Simulation summary

In experiments on unstrained ZnS (2H, P63mc), the band gap is 3.91 eV (2 K, gap at Gamma). At the LDA level, wurtzite ZnS (space group P63mc, No. 186) (strained +2.4% in shear between [11-20] and [1-100]) shows a calculated E_gap of 1.8 eV.
According to PBEsol, YSc3Ga3N7 (space group R3m, No. 160) (keeping the YSc3In3N7 lattice) has a mean NN distance of 2.279 Å and an average of the 6 shortest interatomic distances from the Ga site of 2.266 Å.
According to LDA, TaVN2 (space group Amm2, No. 38) ((001)-plane biaxial strain: +1.6%) has a DOS near E_F (about ±0.2 eV) of 0.109 states/eV per atom.
At the LDA level, MoReS2Se2 (space group P-6m2, No. 187) (+1% equibiaxial strain in (0001), other strain components zero) shows a DOS near E_F (about ±0.2 eV) of 0.549 states/eV per atom.
At the LDA level, SrNi2Ge2 (space group I4/mmm, No. 139) shows a formation energy per atom of -0.5 eV atom⁻¹.
At the r2SCAN level, SmLaRh2Pt2 (space group Imm2, No. 44) ((001)-plane biaxial strain: -1.5%) (remark: doubtful: the cells may be in different spin or electronic states, so their differences needn't come from the stated change) shows a DOS near E_F (about ±0.2 eV) of 1.077 states/eV per atom, a spin polarization around the Fermi energy of 58.46 % and a maximum atom-resolved spin moment of 5.607 μB.
At the rSCAN level, Ti3Al3C5 (space group P63/mmc, No. 194) shows a DOS near E_F (about ±0.4 eV) of 0.123 states/eV per atom.
According to MACE-MPA-0 (machine-learned potential), KLaHf2O6 (space group Pmm2, No. 25) has a volume of 14 Å³/atom.
According to PET-OMat-S (machine-learned potential), Hf2TiVO8 (space group C2/m, No. 12) has a Hill shear modulus of 102.3 GPa, a VRH Young's modulus of 264.4 GPa, a Voigt-Reuss-Hill Poisson ratio ν_VRH of 0.292, a longitudinal wave speed c_L in a polycrystal of 7.082 km s⁻¹, an isotropic aggregate V_S of 3.838 km s⁻¹ and a Debye temperature Θ_D from the average sound velocity of 562.8 K.
Experimentally, Fe3O4 (Fd-3m) has an ordered moment of 3.82 μB (for Fe, A site, polarized neutron diffraction). According to r2SCAN, magnetite (Fe3O4) has a DOS near E_F (about ±0.4 eV) of 0.469 states/eV per atom and a maximum atom-resolved spin moment of 3.837 μB.
According to PBE, Na6PbO5 (space group I4mm, No. 107) has a reciprocal of the direction-averaged inverse hole effective mass of 3.252 mₑ.
At the PBE+D3(BJ) level, fluorite-type AuIn2 shows a DOS near E_F (about ±0.2 eV) of 0.351 states/eV per atom and a mean Fermi velocity ⟨v_F⟩ of 11.37 10⁵ m/s.